Computed values

When N2 (solid) is measured, the ionisation energy is 14 eV. r²SCAN+rVV10 gives the (101) surface of γ-N a VBM depth below vacuum of 10.47 eV. r²SCAN+rVV10 predicts that the (100) surface of Y$_{2}$MoTe$_{3}$O$_{12}$ [No. 62] has a VBM depth below vacuum of 6.96 eV. In experiments on GaTe (C2/m), the ionisation energy is 4.95 eV. r²SCAN+rVV10 gives the (0001) surface of hexagonal GaTe a VBM depth below vacuum of 5.15 eV. r²SCAN+rVV10 gives the (101) surface of LaSbTe [No. 62] a VBM depth below vacuum of 3.92 eV. DFT (r2SCAN) gives the (211) surface of LuCu2O4 [I41/a] a VBM depth below vacuum of 4.94 eV. DFT (r2SCAN) predicts that the (001) surface of Tl$_{2}$PbO$_{4}$ [No. 62] has a VBM depth below vacuum of 5.58 eV. DFT (r2SCAN) predicts that the (110) surface of chalcopyrite BeSiAs$_{2}$ has a VBM depth below vacuum of 5.45 eV. Experiment gives CdS (phase not stated) an ionisation energy of 6.7 eV (single crystal, (110) face, 1x1 surface). DFT (r2SCAN) gives the (110) surface of zinc-blende CdS [F-43m] a VBM depth below vacuum of 6.25 eV.